When an O atom (bonded to 2 Si at 1.62 to 1.70 Å with an angle of 165°; 1.7 Å from the defect's centre; 0.1 Å into the Si from the interface) at a Si dangling bond (backed by two Si and one O) (charge -1; 0.3 Å into the Si from the interface) in a stack of HfO2 on Si(001) is calculated with HSE06 ΔSCF (remark: atoms' shifts narrowly missed their lab check; one small model of the interface), the O 1s binding energy shift with respect to the same atom without the defect is -0.92 eV. When OOH adsorbed on the W (110) facet is calculated with RPBE//rev-vdW-DF2 (remark: the same calculation in rev-vdW-DF2 missed its lab check; some starts fell apart, so it may be short-lived), the formation energy w.r.t. H2O(g) + H2(g) is 2.77 eV.